Calculated properties

[DFT-LDA] selenium monosulfide (P4/mmm): volume per atom = 18.9 Å3/atom
[DFT (PBEsol)] Ir-Pd compound Ir2Pd (I4/mmm): electronic DOS in a window of about ±0.2 eV centered on the Fermi energy = 1.336 states/eV per atom, Fermi-surface average of v_F = 3.828 10⁵ m/s
[MACE-MPA-0 (machine-learned potential)] Mg2Zn5CdO8 (magnesium zinc cadmium oxide) (P1): B_0 = 116 GPa
[HSE06@PBE] alpha-germanium telluride (R3m), under +1% of biaxial strain in the (0001) plane: calculated largest eigenvalue gap in the neighborhood of the Fermi level = 0.699 eV, calculated electronic gap between occupied and empty levels = 0.699 eV; vs measured: unstrained GeTe (R3m): optical gap 0.8 eV (crystalline, approximate absorption edge, probably Burstein-shifted above the true gap)
[MS2] (100)-oriented monoclinic cobalt monogermanide surface (C2/m), 17.1 Å film (remark: doubtful: it includes the strain energy of another functional's geometry): surface energy per unit area = 2.12 J/m2
[PET-OMat-S (machine-learned potential)] güggenite (MgCu2O3), (010)-oriented surface, 19.0 Å film: surface energy per unit area = 1.28 J/m2
[DFT (PBE)] (11-20)-oriented In2GaAs2Sb surface (P3m1), 6.5 Å film: calculated bandgap energy = 0.29 eV
[DFT (PBEsol)] GeSi9 (R3m), Ga replacing Ge, 1 in 4 (remark: doubtful): total spin moment m_s of the cell = 0.455 μB, maximum site-projected spin moment = 0.031 μB
[DFT (PBE)] (010)-oriented alpha-Bi2Pd surface, 4.3 Å film: work function Φ = 3.96 eV
[DFT (PBEsol)] PdNiGeSi (P21/m), neutral Ni vacancy, 32-atom cell: average displacement of first-nearest-neighbor atoms away from the defect site = -0.103 Å, maximum host-atom displacement = 0.233 Å
[DFT (PBEsol)] W-Mo compound WMo2 (Cmmm), (010)-oriented surface, 6.6 Å film: work function Φ = 5.12 eV
[DFT (PBEsol)] In2GaAsSb2 (P3m1), Te substituting for Sb (next to 1 Ga and 3 In), 1 in 8: calculated electronic gap between occupied and empty levels = 0.000 eV
[DFT (PBEsol)] Co-Fe compound CoFe (Cmmm), (100)-oriented surface, 8.3 Å film: electronic DOS in a window of about ±0.2 eV centered on the Fermi energy = 1.030 states/eV per atom, spin polarization near E_F = -70.15 %, maximum site-projected spin moment = 2.900 μB
[r2SCAN meta-GGA] CaIrO3 (Cmcm), Ta substituting for Ir, 1 in 6 (remark: doubtful: it includes the strain energy of another functional's geometry): ΔE_sub = -7.30 eV
[PBE+D3(BJ)] In3AlSe4 (indium aluminum selenide) (P3m1): volume per atom = 27.9 Å3/atom
[DFT-LDA] ZrWC2 (zirconium tungsten carbide), thin (11-20)-oriented layer, about 9 Å thick (on the ordered crystal's own axes), with Mo for the outermost W: work function Φ = 3.58 eV
[r2SCAN meta-GGA] B33 ZrNi (Cmcm), (001) surface, 12.2 Å film: work function Φ = 3.88 eV
[DFT (PBE)] GaAlNP (Pmm2), neutral antisite P on the N sublattice, under -0.5% of biaxial strain in the (001) plane ({001} on the underlying tetragonal axes), 32-atom cell, from the pure elements: defect formation energy = 0.21 eV
[DFT (PBEsol)] β-Y2Si2O7 (C2/m): static k value = 9.1
[PET-OMAD-S (machine-learned potential)] PdPtS2 (palladium platinum sulfide) (Pmm2), (110)-oriented surface, 15.1 Å film: surface energy per unit area = 0.88 J/m2
[DFT (PBEsol)] MnAl2O4 spinel (Fd-3m), neutral O vacancy, 28-atom cell, from the pure elements: defect formation energy = 6.10 eV
[DFT (PBEsol)] CaIn2Si2 (P4mm), Mg substituting for In, 8.33% Mg (remark: doubtful): electronic DOS in a window of about ±0.4 eV centered on the Fermi energy = 0.222 states/eV per atom
[DFT (PBE)] wurtzite AlAs (P63mc), (11-20) surface, 8.0 Å film: CBM depth below vacuum = 3.71 eV; vs measured: AlAs (F-43m): electron affinity 3.5 eV (300 K)
[DFT-LDA] Au2BrCl (I-4m2): directionally averaged hole effective mass (harmonic mean) = 0.239 m₀, energy of mixing ΔE_mix (reference states: AuCl and AuBr, both in space group I41/amd) = -0.292 meV/atom
[PET-OMAD-S (machine-learned potential)] Ti4C3N (Pm-3m): ΔE_f = -1.23 eV/atom
[r2SCAN meta-GGA] Ge4SSe7 (C2), neutral Ge vacancy (next to 4 Se), 36-atom cell, from the pure elements: defect formation energy = 2.73 eV
[DFT (PBE)] Al-Cu compound AlCu (R-3m), neutral N interstitial, 32-atom cell: maximum host-atom displacement = 0.165 Å
[DFT (PBEsol)] In2Ga2As3P (Fmm2): energy of mixing ΔE_mix (reference states: InGaP2 and InGaAs2, both in space group P-4m2) = 3.345 meV/atom
[DFT (PBE)] WTiO4 (Imm2), (100) surface, 6.0 Å film: magnetic moment = 0.10 μB per atom
[DFT (PBEsol)] LiVF4 (lithium vanadium fluoride) (I41/a), (110)-oriented surface, 5.1 Å film: valence band maximum below the vacuum level = 5.17 eV
[HSE06@PBE] cubic BAs (F-43m), (110) surface, 20.4 Å film: CBM depth below vacuum = 4.35 eV
[r2SCAN meta-GGA] Ti3AlN4 (P3m1), neutral Al vacancy, 32-atom cell: electronic DOS in a window of about ±0.4 eV centered on the Fermi energy = 0.377 states/eV per atom